We ran DFT (PBEsol) on WRh2 in I41/amd and found that its lowest ω$_{opt}$(Γ) (< 0 if imaginary) is 90.12 cm⁻¹. When Hf2Fe3Sn in P63/mmc is calculated with DFT (PBEsol), the lowest ω$_{opt}$(Γ) (< 0 if imaginary) is 59.56 cm⁻¹.